Compound  Symmetry  System  Functional  Electronic density of states near the Fermi level (within about 0.4 eV) [states/eV per atom]
CaTi$_{2}$O$_{4}$  Cmcm  Re dopant on a Ti site (ReTi), sublattice concentration 1/12  rev-vdW-DF2  0.405
NbRhSi  Pnma  neutral Rh-site vacancy (VRh), 24 atoms per supercell  r²SCAN+SOC  0.450
Al$_{2}$NP  P$\bar{4}$m2  Ge dopant on a N site (GeN), sublattice concentration 1/8  WC  0.108
Ba5SnGe2  Fmmm  Ca substituting for Ba (14-fold site), 1 in 20  BEEF-vdW  0.551
HfNiSi2  P4/nmm  Fe substituting for Ni, 1 in 8  SG4  0.568
In$_{6}$HgTe$_{4}$  P$\bar{1}$  -  r²SCAN+SOC  0.328
Sc$_{3}$RuCoGa$_{4}$  P3  Al dopant on a Ga site (AlGa) (4-fold site), sublattice concentration 1/12  r2SCAN  0.517
Sr$_{2}$Zn$_{3}$SnGe$_{4}$  P$\bar{4}$m2  neutral Sr on the Zn site (SrZn) (4-fold site), 30 atoms per supercell  PBEsol  0.299